Computed values

Calculations on monoclinic ordered Ta0.5Nb0.5O2 [C2/m, #12] with r²SCAN yield an elastic constant C44 of 39.9 GPa, an elastic constant C55 of 52.3 GPa, an elastic constant C66 of 54.7 GPa, an elastic constant C15 of -2.4 GPa, an elastic constant C25 of 2.0 GPa and an elastic constant C35 of -6.1 GPa.